Calculated properties

- SiB2 (C2/m), no spin: r2SCAN calculated bandgap energy 0.0 eV
- Sc4PtGa3 (211) (Amm2): r2SCAN γ_surf 1.3 J/m2